formula  space group  case  method  remark  electron effective mass m* [m0]
monoclinic CuKH$_{2}$O$_{2}$  C2  at 10 GPa  r²SCAN  -  0.70
YGa2Al3N6  P3m1  -  GGA-PBEsol  -  0.23
La2YAl3O9  Cmmm  +1% biaxial strain in the (001) plane  GGA-PBE  -  0.54
Sc7InN8  P2/m  -2.4% uniaxial strain along [001]  GGA-PBE  doubtful: the gap is so narrow that the bands may be inverted  0.25
monoclinic MgSnO$_{2}$  P2$_{1}$/m  -  r²SCAN  -  0.63
MgCu2SiSe4  Pmn21  -  GGA-PBEsol  -  0.12
monoclinic GeO$_{2}$  C2/c  -0.8% biaxial strain in the (001) plane  GGA-PBE  -  0.48
zinc blende SiGe  -  -  WC  -  0.27